Formula; Symmetry; System; measured; Functional; Remark; Result
HgGa4Sb4S; R3m; -; -; PET-OMat-S (machine-learned potential); -; "elastic constant C44 22.59 GPa; Poisson's ratio (Hill average) 0.259; longitudinal speed of sound in a polycrystal 3.742 km/s; transverse speed of sound in a polycrystal 2.133 km/s; elastic Debye temperature 228.4 K"
Si2N2O; Cmc21; +1.12% shear, axes [001] and [100]; -; PBEsol; -; "energy relative to the unstrained cell 0.278 meV/atom; shear stress 0.644 GPa"
Bi2WO6; Aea2; at 8 GPa; -; r2SCAN; -; "lowest optical phonon at the zone centre (negative if imaginary) -112.7 cm⁻¹; mean electronic relative permittivity 6.090; long-wavelength refractive index (mean over directions) 2.468"
GeSiO4; I-4; -; -; r2SCAN; -; volume 15.3 Å³/atom
CaSrI4; P2/m; (100) plane strained biaxially by -1%; -; HSE06+D3; without LO-TO splitting; highest zone-center phonon 191 cm-1
wurtzite MgSe; P63mc; (0001) plane strained biaxially by +2%; "unstrained MgSe (phase not stated): refractive index = 2.42 (at 589 nm); unstrained MgSe (rock-salt, Fm-3m): electronic permittivity = 5.95"; r2SCAN+D3(BJ)-ATM; -; "lowest optical phonon at the zone centre (negative if imaginary) 63.27 cm⁻¹; mean electronic relative permittivity 4.246; long-wavelength refractive index (mean over directions) 2.061; birefringence (extraordinary less ordinary index) 0.026"
Bi3Ga4As; R3m; -; -; HSE06; -; density of states within about 0.2 eV of the Fermi level 0.048 states/eV per atom
TiLi2Na2O4; C2/m; -; -; PBEsol; -; "lowest optical phonon at the zone centre (negative if imaginary) -129.0 cm⁻¹; mean electronic relative permittivity 3.732; long-wavelength refractive index (mean over directions) 1.932"
SnSc4B2Se; P-6m2; -; -; PBEsol; -; bulk modulus 88 GPa
Al2Cu2Se3S; Pm; -; -; r2SCAN; -; "mean distance from Se to its 3 nearest neighbours 2.370 Å; mean distance from S to its 3 nearest neighbours 2.237 Å"
CrGeS2; R-3m; on the lattice of CrSnS2; -; PBEsol; without LO-TO splitting; highest zone-center phonon 314 cm-1
In2O3; C2/m; -3% [100] uniaxial strain; -; PBEsol; -; "energy relative to the unstrained cell 3.579 meV/atom; uniaxial stress, positive in tension -3.087 GPa"